First-principles data

1. Pb7Ti8SiO32 in Fmm2: HSE enthalpy of formation -2.00 eV atom⁻¹
2. Cu3 Mg2 Rh1 in R-3m, #166: r²SCAN magnetic moment per atom 0.00 μB per atom
3. Bi12CoTa3O28 in P1: r²SCAN largest atom-resolved magnetic moment 2.10 μB, saturation magnetisation μ_0M_s 0.00 T
4. Cd1 Hf2 N1(10-12) slab in P6_3/mmc, #194: r²SCAN work function φ 3.93 eV
5. Cu1 Ho2 K1 Se4 in Cmcm, #63: r2SCAN+rVV10 ρ 6.25 g cm⁻³, E_hull (compound itself excluded from the hull) -14 meV atom⁻¹
6. Bi2 Sn2 Te5 in P-3m1, #164: rev-vdW-DF2 magnetic moment per atom 0.00 μB per atom
7. Ru1 Sc1 Si1(101) slab in Pnma, #62: r²SCAN surface energy per unit area 1.53 J/m2
8. La3MgAlS7 in P63: DD-r2SCANH with spin-orbit coupling theoretical band-gap energy 3.75 eV
9. Br1 F2 I1 Pb2 in P4/nmm, #129: optB86b-vdW enthalpy of formation -1.65 eV atom⁻¹
10. β-HgB4O7: HSE theoretical smallest valence-to-conduction band separation at the same k-point 3.70 eV, theoretical band gap including spin-orbit coupling 3.54 eV, ρ 6.00 g cm⁻³, E_hull (compound itself excluded from the hull) 65 meV atom⁻¹
11. Co1 Mo1 Ti4 in Cmmm, #65: r²SCAN largest atom-resolved magnetic moment 1.27 μB, saturation magnetisation μ_0M_s 0.40 T, abs((N_↑ − N_↓)/(N_↑ + N_↓)) at E_F 12 %, FM stabilisation energy against the most favourable competing order 39 meV per magnetic atom
12. cotunnite-type BaH2: HSE theoretical smallest valence-to-conduction band separation at the same k-point 4.43 eV
13. Cd1 Cu2 Ge1 Se1 Te3 in Cm, #8: r2SCAN+rVV10 V/N 26.8 Å³/atom
14. C2 Hf1 Ta1 in R-3m, #166: r2SCAN+rVV10 V/N 11.7 Å³/atom
15. Ni1 Sc1 in Pm-3m, #221: r²SCAN shear modulus of elasticity 49 GPa, elastic modulus 129 GPa
16. Co1 Ir8(301) slab in I4/mmm, #139: r²SCAN work function φ 5.46 eV
17. LaScTe3 in Pnma: HSE V/N 30.2 Å³/atom
18. Be1 Ge1 P2 in I-42d, #122: an optimally tuned hybrid with spin-orbit coupling theoretical band-gap energy 1.62 eV
19. In2 Rh1 in P4/mmm, #123: r²SCAN bulk modulus B 109 GPa
20. Cr3 In2 O8 in C2/m, #12: r²SCAN ρ 5.90 g cm⁻³, E_hull (compound itself excluded from the hull) 21 meV atom⁻¹, cohesive energy of the solid 5.05 eV atom⁻¹
21. As4 Cd2 Si1 Sn1 in I-4, #82: r2SCAN+rVV10 theoretical smallest valence-to-conduction band separation at the same k-point 0.58 eV, theoretical band gap including spin-orbit coupling 0.51 eV
22. N1 Ti3 Zn1 in Cmcm, #63: the RPA on formation and cohesion (on r2SCAN's orbitals) (remark: from hcp Ti) RPA formation energy -0.89 eV atom⁻¹
23. Mg4TeSe3 in R3m: r2SCAN+rVV10 theoretical band-gap energy 2.14 eV
24. C4 Nb2 Ti3 in C2/m, #12: r²SCAN γ (most stable face and termination) 1.96 J/m2, Φ (lowest-energy face, lowest-energy termination) 3.99 eV